First-principles data

Calculations on ZrNi$_{6}$Al (space group P4/mmm) with r²SCAN yield a 4d-projected electron count per Zr site in the occupied bands of 3.3, a Zr 4d-band center vs. E$_{F}$ (occupied states) of -3.09 eV, a 3d-projected electron count per Ni site in the occupied bands of 8.9, a Ni 3d-band center vs. E$_{F}$ (occupied states) of -1.96 eV, a 3p-projected electron count per Al site in the occupied bands of 2.5 and an Al 3p-band center vs. E$_{F}$ (occupied states) of -4.27 eV. With r2SCAN+U+rVV10 shifted to the HSE06 gap, we obtain for NH$_{4}$Ni(HCO$_{2}$)Cl$_{2}$ (space group C2/c) a refractive index extrapolated to infinite wavelength of 1.69, a high-frequency dielectric constant ε$_{∞}$ of 2.86, a real refractive index (589 nm) of 1.72, a long-wavelength birefringence of 0.136, an optical birefringence at 589 nm of 0.145 and an Abbe number (ν$_{d}$) of 42. With r2SCAN+U, we obtain for AgCu$_{5}$F$_{12}$ (space group P$\bar{1}$) an electric field gradient V$_{zz}$ at Ag of -16.6 ×10²¹ V/m² and an EFG asymmetry parameter η at the Ag site of 0.25. With r2SCAN+rVV10, we obtain for BaAgTe$_{2}$Se$_{4}$ (space group I$\bar{4}$2m) an Ag 4d PDOS at E$_{F}$ (states/eV/Ag atom) of 0.10, a Ba 5d PDOS at E$_{F}$ (states/eV/Ba atom) of 0.047, a Te 5s PDOS at E$_{F}$ (states/eV/Te atom) of 0.055, a Te 5p PDOS at E$_{F}$ (states/eV/Te atom) of 0.71 and a Se 4p PDOS at E$_{F}$ (states/eV/Se atom) of 0.36. Calculations on Cd3(TeO3)2Br2 (space group C2/m) with r2SCAN+rVV10 yield a first-neighbor distance r(Te–O) of 1.85 Å, a first-neighbor distance r(Cd–O) of 2.22 Å and a first-neighbor distance r(Cd–Br) of 2.77 Å. With r²SCAN, we obtain for Tl$_{4}$Ce$_{3}$S$_{8}$ (space group R$\bar{3}$m) a r2SCAN band gap without spin-orbit coupling of 0.31 eV. With r2SCAN+rVV10, we obtain for MgGaAlTe$_{2}$Se$_{2}$ (space group P1) a heat of formation of -0.82 eV atom⁻¹. Calculations on Rb$_{4}$Ce$_{3}$HfSe$_{8}$ (space group R$\bar{3}$m) with r2SCAN+rVV10 yield a first-neighbor distance r(Hf–Se) of 2.75 Å, a first-neighbor distance r(Ce–Se) of 2.97 Å and a first-neighbor distance r(Rb–Se) of 3.37 Å. Calculations on ZrSnO$_{3}$ (space group R$\bar{3}$) with r2SCAN+rVV10 yield a 4d-projected electron count per Zr site in the occupied bands of 1.8, a normalized first moment of the occupied Zr 4d projected density of states about the VBM of -4.64 eV, a 5s-projected electron count per Sn site in the occupied bands of 1.6, a normalized first moment of the occupied Sn 5s projected density of states about the VBM of -4.51 eV, a 5p-projected electron count per Sn site in the occupied bands of 1.1 and a normalized first moment of the occupied Sn 5p projected density of states about the VBM of -3.51 eV. With r2SCAN+U, we obtain for Rb$_{2}$U$_{3}$TaO$_{12}$ (space group C2/m) a first-neighbor distance r(Ta–O) of 1.98 Å, a first-neighbor distance r(U–O) of 2.06 Å and a first-neighbor distance r(Rb–O) of 3.07 Å. Calculations on Al$_{3}$AsSe$_{3}$ (space group Cm) with r2SCAN + SOC yield an E$_{g}$ (r2SCAN+SOC) of 1.57 eV. Calculations on USiO4 (space group I41/amd) with HSE yield a theoretical minimum direct energy gap of 3.20 eV.